{"formula": "K2TiF6", "sg": "P-3m1", "case": "neutral K vacancy, 27-atom cell, from the pure elements", "xc": "r²SCAN", "remark": "doubtful: it includes the strain energy of another functional's geometry", "defect formation energy [eV]": 7.84}